With r2SCAN ΔSCF on r2SCAN+rVV10 geometries, we obtain for a C atom (in C6H14O3V; bonded to 3 H and C; one of 4 alike) of the adsorbed product of the step O-H* + VO(OiPr)3 → O-VO(OiPr)2* + iPrOH on α-cristobalite SiO2(101) with 4.9 single silanols per nm² (coverage 0.61 per nm²) (remark: its lab check passed, but had no case like this; the product may have lower forms) a C 1s core-electron binding energy (CEBE) from the adsorbate-free substrate's vacuum level on a scale anchored to one measured line of 290.52 eV.